Simulation summary

A surface W atom (bonded to H and 10 W; level with the adsorbate-free surface's top heavy atom; one of 2 alike) beside the adsorbed product of the step AlHMe2 → AlMe2* + H* on uncovered (110) face of tungsten (coverage 0.88 per nm²) was studied in r2SCAN on r2SCAN+rVV10 geometries (remark: the product may have lower forms), where its net Bader charge of the tungsten atom in the ground state equals 0.12 e, its Q_Bader of W (final state, incl. core-hole charge) equals -0.46 e and its spread of initial-state W 4f7/2 binding-energy shifts over like sites (maximum minus minimum) equals 0.05 eV. Within r²SCAN, an extra W atom in organosilicate glass (SiCOH) with CH2 as a quarter of its bridges (charge +1, mean over cells) (remark: the glass is a bond-switching model) is found to have a Bader net charge qB of W at the initial site of the migration path of 1.77 e, a net spin moment at the initial site of the migration path of 1.7 μB, a nearest-neighbor distance of W in the initial state of migration of 1.69 Å and a network deformation energy of the glass in the initial configuration of the diffusion hop of 8.21 eV. Within r2SCAN on r2SCAN+rVV10 geometries, a W atom (in CH3F4W; bonded to 4 F and C, and to O of the surface) of the adsorbed product of the step O-WF5* + AlMe3 → O-WMeF4* + AlMe2F (earlier: WF6 binds at O-H and loses F as HF) on (101) surface of α-cristobalite SiO2 with a single-silanol density of 4.9 nm⁻² (coverage 0.61 per nm²) (remark: the product may have lower forms; less sure, as electrons probably drifted into a level that the hole pulls down) is found to have a Q_Bader of W (final state, incl. core-hole charge) of 2.90 e and a gain in QTAIM electron population of the adsorbate due to the core hole (exaggerates the charge transfer) of 0.37. W diffusion by exchange with a vacancy in trinickel silicide (Ni3Si) (#221) (on Ni's site, paired with a vacancy of Ni) was studied in r²SCAN, where its net Bader charge of the W atom in the transition state equals 0.72 e, its m_W at the TS equals 0 μB, its relaxation volume ΔV_rel at the transition state equals 6.2 Å³, its nearest tungsten-nickel distance at the transition state equals 2.42 Å and its nearest tungsten-silicon distance at the transition state equals 2.62 Å. Within r²SCAN, interstitial W in amorphous GeSe (charge +6, mean over cells' lowest sites) (remark: a learned potential made the glass) is found to have a W Bader charge of 1.06 e and a total magnetization of 0.0 μB.